HSE06 predicts that substitutional Al on the Zn site in monoclinic Ba$_{3}$Zn$_{2}$Sn$_{2}$ (C2/m) (1 of 8 replaced) has a density of states within about 0.4 eV of the Fermi level of 0.445 states/eV per atom.

vdW-DF-cx gives Fe substituting for Co (site 3 of 3) in Co3Ni5Cu2 (P3m1) (16.7% Fe) a density of states within about 0.4 eV of the Fermi level of 1.104 states/eV per atom, a spin polarisation near the Fermi level of -63.63 %, a net spin moment of the cell of 16.95 μB and a largest spin moment on one atom of 2.341 μB.

PBEsol gives tetragonal Lu$_{3}$Ru$_{2}$Al (P4/mmm) a density of states within about 0.4 eV of the Fermi level of 0.540 states/eV per atom.

r2SCAN gives substitutional Ge on the Si site in orthorhombic UNi$_{2}$Si$_{2}$ (Fmmm) (1 of 12 replaced) a density of states within about 0.4 eV of the Fermi level of 0.671 states/eV per atom, a spin polarisation near the Fermi level of 0.92 %, a net spin moment of the cell of 0.117 μB and a largest spin moment on one atom of 2.179 μB.

HSE06 predicts that monoclinic Y$_{4}$Ga$_{3}$Au (Cm) has a density of states within about 0.4 eV of the Fermi level of 0.634 states/eV per atom.

r2SCAN+SOC gives substitutional Sb on the Sn site (next to 11 Ag and 1 Sn) in monoclinic Ag$_{8}$Sn$_{3}$ (C2/m) (1 of 9 replaced) a density of states within about 0.4 eV of the Fermi level of 0.295 states/eV per atom.

SOGGA predicts that hexagonal CaCo$_{6}$As$_{4}$ (P-6m2) has a density of states within about 0.4 eV of the Fermi level of 0.686 states/eV per atom.

r2SCAN gives a neutral Au vacancy (site 4 of 5) in triclinic Au$_{5}$GaSn$_{4}$ (P1) (periodic cell with 30 atoms) a density of states within about 0.4 eV of the Fermi level of 0.384 states/eV per atom.

r2SCAN+rVV10 gives A15 Mo3Si (Pm-3n) a density of states within about 0.4 eV of the Fermi level of 0.460 states/eV per atom.

PBEsol predicts that tetragonal WRu$_{2}$Pt (P4/mmm) has a density of states within about 0.4 eV of the Fermi level of 0.589 states/eV per atom.

PBEsol gives a neutral O vacancy (site 2 of 2) in orthorhombic La$_{4}$Cu$_{3}$S$_{4}$O$_{4}$ (Fmm2) (periodic cell with 30 atoms) (remark: doubtful: it relaxed to a cell whose proportions differ from the given one's by over 8%) a density of states within about 0.4 eV of the Fermi level of 0.011 states/eV per atom.

HSE06 predicts that As substituting for Si in SrIrSi (P213) (1 in 8) has a density of states within about 0.4 eV of the Fermi level of 0.472 states/eV per atom.

SOGGA gives substitutional Cl on the O site (site 4 of 8) in monoclinic NbWV$_{2}$O$_{8}$ (Cm) (1 of 24 replaced) a density of states within about 0.4 eV of the Fermi level of 0.400 states/eV per atom, a spin polarisation near the Fermi level of 63.62 %, a net spin moment of the cell of 15.16 μB and a largest spin moment on one atom of 2.132 μB.

HSE06+D3(BJ) predicts that substitutional As on the Te site (site 1 of 2) in monoclinic SnPtS$_{3}$Te (Cm) (1 of 4 replaced) has a density of states within about 0.4 eV of the Fermi level of 0.103 states/eV per atom.

PBEsol predicts that a neutral Y vacancy in Y2AuZn7 (P-4m2) (30-atom cell) has a density of states within about 0.4 eV of the Fermi level of 0.518 states/eV per atom.

PBEsol gives substitutional B on the C site (next to 6 Zr) in trigonal ZrTaCSn (P-3m1) (1 of 8 replaced) a density of states within about 0.4 eV of the Fermi level of 0.398 states/eV per atom.

HSE06 gives a neutral Ta-on-Si antisite defect in tetragonal Ta$_{3}$Si$_{2}$ (P4/mbm) (periodic cell with 30 atoms) a density of states within about 0.4 eV of the Fermi level of 0.398 states/eV per atom.

LDA gives substitutional Ga on the Fe site in rhombohedral FeZnSn$_{2}$O$_{6}$ (R3) (1 of 4 replaced) a density of states within about 0.4 eV of the Fermi level of 0.324 states/eV per atom, a spin polarisation near the Fermi level of -89.98 %, a net spin moment of the cell of 11.84 μB and a largest spin moment on one atom of 3.576 μB.

PBEsol gives a neutral Si vacancy in hexagonal Nb$_{4}$AuSiC$_{2}$ (P-6m2) (periodic cell with 32 atoms) a density of states within about 0.4 eV of the Fermi level of 0.469 states/eV per atom.

HSE06 predicts that Mg2PdZn5 (I4/mmm) has a density of states within about 0.4 eV of the Fermi level of 0.265 states/eV per atom.

LDA gives substitutional Ti on the Ir site (site 1 of 2) in orthorhombic TaIr (Pmma) (1 of 12 replaced) a density of states within about 0.4 eV of the Fermi level of 0.804 states/eV per atom.

r2SCAN+SOC predicts that monoclinic TaW$_{3}$S$_{5}$Te$_{3}$ (Pm) has a density of states within about 0.4 eV of the Fermi level of 0.332 states/eV per atom.

r2SCAN gives a neutral C vacancy (site 1 of 5) in ZrWTi3C5 (R3m) (40-atom cell) a density of states within about 0.4 eV of the Fermi level of 0.262 states/eV per atom.

PBEsol gives substitutional Sn on the Tl site (10-fold site) in orthorhombic Sr$_{5}$Tl$_{3}$ (Fmmm) (1 of 12 replaced) a density of states within about 0.4 eV of the Fermi level of 1.074 states/eV per atom.